Simulation summary

## ordered AlP$_{0.5}$As$_{0.25}$Sb$_{0.25}$ [No. 25], uniaxial strain ∥ [100]: +1%
PET-MAD-S 1.6 (machine-learned potential) results
strain energy per atom: 0.697 meV per atom
uniaxial normal stress (compression negative): 0.961 GPa

## CoH$_{2}$O$_{2}$ [No. 164], -0.8% equibiaxial strain in (0001)
r2SCAN+rVV10 results
mean atomic volume: 7.5 Å³/atom

## strontium cobalt rhenium oxide (Sr$_{4}$Co$_{3}$ReO$_{12}$) [No. 123]
PBE+U results
magnetization M: 0.10 μ_B/atom

## intermetallic IrCu [No. 166], CuPt-type input structure
RPBE results
average DOS within approximately ±0.2 eV of the Fermi level: 1.254 states/eV per atom
average electron speed at the Fermi level: 3.353 10⁵ m/s

## infinite-layer CaCuO$_{2}$
vdW-DF-cx results
E$_{f}$: -2.08 eV per atom

## AuIn [P4/mmm], +3% uniaxial strain along [001], other dimensions held
DFT-PBE results
remark: doubtful
average electron speed at the Fermi level: 11.04 10⁵ m/s

## Zn4HfSiO8 [I-4]
DFT-PBE results
remark: doubtful: it includes the strain energy of another functional's geometry
E$_{f}$: -2.01 eV per atom

## lithium barium phosphide (LiBaP) [No. 189], +0.8% equibiaxial strain in (0001)
MACE-MPA-0 (machine-learned potential) results
minimum optical phonon frequency ω$_{min}$ at the Γ point (imaginary modes negative): 64.02 cm-1